DFT results

PET-OMAD-S (machine-learned potential) predicts that Cs2 O6 Pt1 Te1 (space group P-3m1) has a stiffness matrix element C44 of 3.70 GPa and a ν (Hill average) of 0.308.